Calculated properties

[PBEsol ΔSCF on r²SCAN+rVV10 geometries] Si(100)-(2×1) with the dangling bond of every dimer atom saturated by one H, C atom (in C9H17N2Zr; bonded to H, 2 C and Zr; one of 5 alike) of the adsorbed product of the step Si-H* + ZrCp(NMe2)3 → Si-Zr(C5H5)(NMe2)2* + HNMe2, adsorption density 0.85 nm⁻² (remark: not checked against measurements; the product may have lower forms): C 1s core-level shift (CLS) vs. C bonded to H, 2 C and Zr in gas-phase ZrCp(NMe2)3 = -0.15 eV
[DD-r²SCAN] c-BN, titanium substitutional on boron, ground-state configuration in each charge state (remark: not checked against measurements): acceptor ionization energy (0/−) = 5.76 eV, pressure coefficient of ε(0/-1) − E_V = 8 meV/GPa, pressure coefficient of the (0/-1) transition level relative to the conduction band, as depth below the CBM = -4 meV/GPa
[r²SCAN+rVV10//rev-vdW-DF2] Rh(EtCp)(cod) adsorbed on Rh(211) precovered with 7.3 CO per nm², 1.78 nm² cell, cod: 1,5-cyclooctadiene (remark: the same calculation in rev-vdW-DF2 missed its lab check on clean surfaces; the slab's lower magnetic state isn't used): adsorption energy E_ads (negative = bound) = -2.74 eV
[rev-vdW-DF2] α-cristobalite SiO₂(101) surface with 4.9 single silanol groups per nm², band of the Hf-N stretch of N bonded to two C and Hf (mixed with the rock of CH3 bonded to N; symmetric N-C stretch of CH3 bonded to N; one mode per cell) at the reacting site after the step O-H* + HfCp(NMe2)3 → O-Hf(NMe2)3* + CpH, 1.6 nm² surface cell (remark: such values missed their lab check in r2SCAN+rVV10; the product may have lower forms): band position (harmonic approximation) = 527 1/cm
[r²SCAN ΔSCF] amorphous 2:3:1 indium-gallium-zinc oxide, Ga atom (neighbours O at 1.88, 1.92, 1.94 and 2.00 Å; H at 1.61 Å; nearest metal Ga at 2.99 Å; 1.61 Å from the defect) at an O vacancy holding one H (charge -1; as H on metal; the missing O was bonded to 1 In, 2 Ga and 1 Zn; nearest metals In at 1.6 Å, Ga at 2.0 Å, Ga at 2.1 Å, Zn at 2.7 Å and Ga at 3.5 Å) (remark: not checked against measurements; a learned potential made the glass; it may ionize in a larger cell; metals trap two of the electrons, and in HSE06 such forms are almost never as stable as charge +1; without the cell's charged background, about 0.2 eV higher per unit of positive charge): E_B(Ga 2p) − ⟨E_B(Ga 2p, defect-free film)⟩ = -0.32 eV
[r²SCAN+rVV10//rev-vdW-DF2] dissociation of adsorbed Ni(CH₂CHCH₂)₂ into adsorbed Ni(CH₂CHCH₂)(CH₂CCH₂) and adsorbed H on Ni-terminated δ-Ni₂Si(100), axes ordered b < a < c, at a CH₃ precoverage of 6.7 nm⁻², supercell area of 1.05 nm² (remark: the same calculation in rev-vdW-DF2 missed its lab check on clean surfaces' barriers; the layer rearranges into a higher form than its reference, and a lower one may exist): E_TS − E_IS, with the adsorbed reactant as initial state = 1.07 eV, transition-state energy referenced to the vapour-phase reactant = 0.52 eV
[PBE0-D3(BJ)/SMD//B3LYP-D4] aqueous Sn-O scission with the HF/H₃O⁺ pair as the etchant (Sn(OH)F₂-OSn(OH)₃ cluster for SnO₂), route starting with metal binding of the new group, in 1 M pre-associated etchant with 3 extra explicit solvent waters (remark: this method missed its lab check; the metal has fewer neighbors than in many solids, so may react far more easily than its film; the metal may hold too few waters; ωB97M-V's barriers on metals are below measured ones; forms with a further bridge, which can be much lower, were left out): effective activation Gibbs energy at 25 °C (maximum rise above the lowest preceding minimum, reactants included) = 75.2 kJ/mol, log10 of the per-bond transition state theory rate in s⁻¹ at 25 °C with 1 M preformed etchant complex = -0.4
[r²SCAN molecular dynamics] bare GaN(10-10), recoil ejection of Ga from the surface, kick along the outward normal to the Ga atom, which has 3 Ga-N bonds to the surface and lies 0.26 Å below the highest atom, 0.99 nm² cell at 0 K, one trajectory after a recoil of 10.3 eV: outward normal displacement of Ga at t = 9.87 fs = 0.52 Å, outward normal displacement of Ga at t = 21.14 fs = 1.05 Å, outward normal displacement of Ga at t = 34.19 fs = 1.58 Å, outward normal displacement of Ga at t = 46.35 fs = 2.03 Å, outward normal displacement of Ga at t = 62.44 fs = 2.56 Å, outward normal displacement of Ga at t = 79.28 fs = 3.05 Å
[DFT-HSE06] Ga vacancy near the interface of coherently strained Al₀.₂₅Ga₀.₇₅N on GaN(0001), 4.2 Å inside GaN from its N-polar (0001̄) interface with Al₀.₂₅Ga₀.₇₅N (interface 2), bonded to 4 N (remark: one site in one model; the defect moves or rebonds away from this site; includes a wider rearrangement of the stack; this method missed its lab check): (+4/+3) charge transition level above the VBM of GaN = 0.16 eV, distance below the GaN CBM of the Fermi level at which charge states +4 and +3 have equal formation energy = 3.05 eV, (+4/+3) charge transition level above the VBM of Al₀.₂₅Ga₀.₇₅N = 0.33 eV, distance below the Al₀.₂₅Ga₀.₇₅N CBM of the Fermi level at which charge states +4 and +3 have equal formation energy = 3.38 eV, (+3/0) charge transition level above the VBM of GaN = 0.85 eV, distance below the GaN CBM of the Fermi level at which charge states +3 and 0 have equal formation energy = 2.36 eV
[DFT-r2SCAN] Pd₂Si (space group #189), tungsten substitutional on palladium, most favorable crystallographically distinct site (remark: not checked against measurements): defect formation energy of dissolved W, chemical potentials fixed by bulk W and bulk Pd = 2.41 eV
[DFT-r2SCAN] amorphous Ni₅₀Zr₅₀ with one added B atom, initial guess: largest voids, structure relaxed, mean across sites (remark: not checked against measurements; a learned potential made the glass): solution energy relative to bulk B = -1.01 eV, insertion energy at the transition state of the easiest hop, with respect to bulk B = -0.12 eV
[DD-r²SCAN] HfZrO4 (space group Pc), S on O's site, on the O site with 2 Hf + 1 Zr neighbours at a mean 2.11 Å, net spin 1 μB at charge +3 and 0 μB at charge +2, in a metastable form at charge +2 (remark: one charge is never the lowest (negative U); the carrier changes its orbital on the way; the host also self-traps holes; such barriers missed their lab check, and real ones can be far lower): Marcus barrier for hole capture in charge state +2 = 0.01 eV
[r²SCAN on HSE06 geometries] monoclinic HfO₂ (space group #14), indium substitutional on hafnium complexed with a zirconium substitutional on hafnium, charge +1, spin 1, about C1 symmetry, nucleus: O with 1 Zr at 2.04 Å and 2 Hf at 2.08 to 2.16 Å, 2.67 Å from the atom with the most spin: ¹⁷O nuclear quadrupole coupling e²Qq/h = -1.87 MHz, integrated spin magnetization in the atom's Voronoi volume = 0.107 electrons
[HSE06-D3(BJ)//r²SCAN+rVV10] bare GaAs(110), etch step CH2F2(g) → CH2F (on 1 As) + F (on 1 Ga) (CH2F2 breaking its C-F bond), 1.35 nm² cell (remark: not checked against measurements): initial-state adsorption energy E_ad (negative for binding) = -0.32 eV, product energy relative to the separated reactants = -0.90 eV
[HSE06 on r²SCAN geometries] indium gallium oxide (amorphous, 1 In per 1 Ga), O atom (bonded to 2 In and 1 Ga; to 2 In and 2 Ga without the defect; 2.73 Å from the defect) at an O vacancy with one H 3.4 Å away (charge -1; as H on metal; the missing O was bonded to 3 In and 1 Ga; the metals nearest to the vacant site are In at 1.5 Å, In at 2.0 Å, Ga at 2.2 Å, In at 3.3 Å and Ga at 3.6 Å) (remark: such values missed their lab check; a learned potential made the glass; metals trap two of the electrons, and in HSE06 such forms are almost never as stable as charge +1): NQCC C_Q for ¹⁷O = 4.73 MHz
[DFT-r2SCAN] amorphous Ga-Zn oxide (Ga:Zn = 1:2), Ga atom (with a share of the trapped electrons; neighbours O at 1.90, 1.91 and 1.93 Å; nearest metal Zn at 2.60 Å; 5.35 Å from the defect) at interstitial H (charge -1; as a hydroxyl; nearest metals Zn at 2.5 Å, Zn at 2.6 Å, Ga at 2.7 Å, Zn at 2.7 Å and Ga at 2.7 Å) (remark: such values missed their lab check; a learned potential made the glass; metals trap two of the electrons, and in HSE06 such forms are almost never as stable as charge +1; includes a lasting rearrangement of the glass; the sign means little, as η is near 1): C_Q(⁷¹Ga) = -20.7 MHz, electric-field-gradient (EFG) asymmetry η = 0.99
[RPBE//r²SCAN+rVV10] fluorinated α-Al₂O₃(0001), θ(F) = 15.3 nm⁻², ligand transfer F* + AlCl(CH3)2 → CH3* + AlFCl(CH3), which hands CH3 to a top Al atom (originally bonded to 3 O and 3 F; already with 2 CH3 in place of as many F), 1.37 nm² supercell (remark: r2SCAN+rVV10 missed its lab check on barriers; a higher saddle may lie on the way; a lower path may exist; a surface atom is also pulled from its site; other bonds change too): activation barrier relative to the adsorbed state = 0.14 eV, apparent activation barrier relative to the separated reactants = 0.35 eV, E_a,reverse relative to an intermediate = 1.22 eV, E_a,overall (largest rise from any state to a later one, incl. desorption) = 0.98 eV
[DFT-PBEsol] wurtzite Al0.75Sc0.25N with Si on 6.25% of the cation sites and compensating vacancies on 2.08% of the cation sites, (0001) film at 0% biaxial strain, one quasi-random Al32Sc12Si3N48 cell, uniform polarization reversal through the layered hexagonal structure (remark: not checked against measurements): barrier height for polarization switching = 244.7 meV per formula unit, total energy change on polarization reversal with the dopant configuration frozen = -1.3 meV per formula unit, half of the polarisation reversal 2P_s along the c-axis = 115.4 μC cm⁻²
[ωB97M-V/SMD//B3LYP-D4 with no outer waters] [Hf(C₂H₄NO₂)(OH)₂(H₂O)₃]⁺ in aqueous solution, pentagonal bipyramidal, singlet, ligand bound by 1 amine N and 1 carboxyl O; ligand, in any protonation state: glycinate: Hf-O(carboxyl) bond order (Wiberg) = 0.53, Hf–N(amine) Wiberg bond index = 0.39, minimum Hf–OH Wiberg bond order = 0.85, WBI_max(Hf–OH) = 0.86, smallest WBI between Hf and a coordinated water molecule = 0.32, highest WBI among the Hf–H2O bonds = 0.38
[RPBE//rev-vdW-DF2] cleavage of Si₂H₆* to 2 SiH₃* on Si-terminated NiSi₂(111) at 5.2 CH₂CHCH₂ nm⁻² precoverage, supercell area of 1.15 nm² (remark: the surface itself rearranges; the layer has a lower arrangement that the search missed; counts from the reactant's rearranged layer; the search may have missed a lower arrangement of the layer; no saddle, and the path may rise further): energy at the proposed path's maximum minus that of the non-interacting adsorbed products = 1.89 eV
[PBEsol ΔSCF on HSE06 geometries] m-phase HfO₂(001) on an amorphous SiO₂ layer, Hf atom (bonded to 5 O at 1.97 to 2.29 Å; 1.9 Å from the defect's centre; 1.1 Å into the monoclinic HfO2 from the interface) at an O vacancy (charge +1; spin moment 1 μB; 0.7 Å into the monoclinic HfO2 from the interface) in a stack (remark: atoms' shifts narrowly missed their lab check; one small model of the interface; the mean of any spin-split line; the frozen core made Hf's shifts 21% too large in test molecules): shift in the hafnium 4f binding energy from its average in the interior of the monoclinic HfO₂ in the structure without the defect = 0.24 eV
[DFT (LDA)] a bilayer of HfSSe (Se-Hf-S from the bottom) on HfS2 in AbC BcA stacking, sites lettered from the bottom, anions in capitals, strained to a common lattice (remark: not checked against measurements): valence band edge referenced to the upper vacuum level = -5.705 eV, CBM energy referenced to the top-surface vacuum level = -5.433 eV
[transition-state theory on r²SCAN+rVV10] a single Zn adatom at an A step (with a square microfacet) of Os(0001) (remark: this method missed its lab check on barriers): terrace diffusion hop rate per path at 25 °C = 3.9e+10 s⁻¹, terrace diffusion hop rate per path at 100 °C = 8.5e+10 s⁻¹
[HSE06 on r²SCAN geometries] amorphous In-Ga oxide (In:Ga = 1:2), In atom (bonded to 6 O; 3.90 Å from the defect) at an O vacancy holding one H (charge -1; as H on metal; the missing O was bonded to 3 Ga; nearest metals Ga at 1.6 Å, In at 2.2 Å, Ga at 2.3 Å, Ga at 2.9 Å and Ga at 3.4 Å) (remark: such values missed their lab check, which had only other elements; a learned potential made the glass; metals trap two of the electrons, and in HSE06 such forms are almost never as stable as charge +1): ¹¹⁵In NQCC (C_Q) = -149 MHz